Computed values

Formula	Space group	Case	Functional	Remark	Result
FeCo<sub>2</sub>Pt	No. 119	-	r2SCAN meta-GGA	-	formation energy per atom -0.2 eV per atom
CaP<sub>4</sub>	No. 14	(010)-oriented surface, 10.3 Å film	vdW-DF3-opt2	-	ionisation energy 4.7 eV
CoNiB<sub>2</sub>	No. 38	-	optPBE-vdW	-	volume 8 A^3/atom
Ag<sub>5</sub>Al<sub>2</sub>	No. 2	In<sub>Al</sub>, 1 in 8	N12	doubtful: it includes the strain energy of another functional's geometry	ΔE<sub>sub</sub> 0.1 eV
ordered Zr<sub>0.5</sub>Ti<sub>1.5</sub>Ge	No. 42	-	BLYP	-	DOS near E<sub>F</sub> (about ±0.4 eV) 1.085 states/eV per atom
KNaZnSe<sub>2</sub>	-	slab model of the (001) surface, about 8 Å thick (on the ordered crystal's own axes), with Te for the outermost Se	r2SCAN meta-GGA	-	calculated electronic band gap 2.4 eV
UPb2TeO8	P21/c	neutral O vacancy (site 2 of 4), 24-atom cell, from the pure elements	r2SCAN meta-GGA	-	defect formation energy 3.1 eV
IrNiGe<sub>2</sub>	No. 26	(110)-oriented surface, 9.1 Å film	LDA (VWN)	doubtful: it includes the strain energy of another functional's geometry	surface energy 1.6 J/m2
MgCu2SiS4	I-42m	(100) surface, 5.4 Å film	r2SCAN meta-GGA	-	ionisation energy 5.6 eV
CoPt<sub>2</sub>	No. 141	(001)-oriented surface, 22.9 Å film	r2SCAN meta-GGA	-	vacuum work function 5.2 eV
SrTe<sub>3</sub>	No. 113	-	WC	-	calculated electronic band gap 0.6 eV
Ca2MgPd2	Immm	(100) surface, 10.8 Å film	DFT-LDA	-	vacuum work function 3.4 eV
TiVWMn	No. 216	(110)-oriented surface, 4.2 Å film	DFT (PBEsol)	-	DOS near E<sub>F</sub> (about ±0.2 eV) 1.337 states/eV per atom
FeMnPtPd<sub>2</sub>Ni<sub>3</sub>	No. 6	-	HSE06 hybrid DFT	doubtful: the cell isn't fully relaxed	volume 14 A^3/atom
B<sub>5</sub>P<sub>2</sub>As<sub>2</sub>Sb	No. 160	-	HSE06 hybrid DFT	-	calculated largest gap near E<sub>F</sub> 0.942 eV; calculated energy separation between the highest filled and lowest empty states 0.942 eV
Ba<sub>2</sub>Sn<sub>3</sub>O<sub>8</sub>	No. 12	-	optPBE-vdW	-	CBM effective mass 0.37 m0
WMoSSe<sub>3</sub>	No. 11	2D form, 1 layer	DFT (PBEsol)	doubtful	ionisation energy 5.6 eV
Y3IrAg2	P-3m1	(10-10) surface, 12.8 Å film	r2SCAN meta-GGA	-	vacuum work function 3.3 eV
SrPtAl2	R-3m	(11-20) surface, 10.8 Å film	SOGGA	doubtful	DOS near E<sub>F</sub> (about ±0.2 eV) 0.685 states/eV per atom
TiMo<sub>2</sub>Si<sub>2</sub>C<sub>5</sub>	No. 156	neutral V<sub>C</sub> (site 2 of 5), 40-atom cell	HSE06 hybrid DFT	-	DOS near E<sub>F</sub> (about ±0.4 eV) 0.348 states/eV per atom
ZrVTe<sub>4</sub>	No. 10	-	HSE06+D3(BJ)	doubtful	DOS near E<sub>F</sub> (about ±0.2 eV) 0.291 states/eV per atom
Gd<sub>3</sub>Pd<sub>3</sub>Cd<sub>2</sub>Sn	No. 38	-	r2SCAN meta-GGA	doubtful: it includes the strain energy of another functional's geometry	formation energy per atom -0.8 eV per atom
Ta<sub>2</sub>NbMo<sub>3</sub>	No. 123	(110)-oriented surface, 9.0 Å film	TASK	-	vacuum work function 4.2 eV
Sb<sub>4</sub>Te<sub>4</sub>SeS<sub>3</sub>	No. 1	-	DFT (PBEsol)	-	volumetric mass density 5.732 g cm⁻³; mean distance to the closest neighbouring atom 2.587 angstrom; cell parameter a 7.338 angstrom; b-axis length 7.496 angstrom; lattice constant c 7.712 angstrom; average distance from Se to its 3 nearest neighbors 2.790 angstrom